Simulation summary

PBEsol+SOC gives Mg2Pb (Fm-3m) a density of states within about 0.4 eV of the Fermi energy of 0.168 states/eV per atom.